{"formula": "SiF₃N(CH₃)₂(ads) on Mo₅Si₃(110) with Si termination", "xc": "rev-vdW-DF2", "C-N bond length within the adsorbate [Å]": 1.46, "N-Si bond length within the adsorbate [Å]": 1.68, "Si-F bond length within the adsorbate [Å]": 1.59}